DFT results

| formula | system | method | remark | q_TS(Hf) of the reacting atom (Bader) [e] | q_TS(F) of the reacting atom (Bader) [e] | q_TS(Sn) of the reacting atom (Bader) [e] | q_TS(Cl) of the reacting atom (Bader) [e] |
|---|---|---|---|---|---|---|---|
| F-terminated m-HfO₂(-111) (18.3 F nm⁻²) | ligand transfer F* + SnCl2 → Cl* + SnFCl, which hands Cl to a top Hf atom (originally bonded to 5 F and 3 O), surface unit cell of 1.31 nm² | r²SCAN+rVV10 | the saddle covers only part of the step; the starting site has a lower form; the surface is metastable, as it has a lower form | 2.81 | -0.77 | 1.43 | -0.65 |